- Pb12O17 [P1]: r2SCAN meta-GGA formation enthalpy -1.11 eV per atom
- CsSc8Al2N3Te2 [P4/mmm]: r2SCAN meta-GGA formation enthalpy -1.35 eV per atom
- Cu<sub>2</sub>In<sub>2</sub>Se<sub>3</sub>S [C2]: r2SCAN meta-GGA formation enthalpy -0.58 eV per atom
- Hf3GeSi2O12 [C2/c]: r2SCAN meta-GGA formation enthalpy -3.19 eV per atom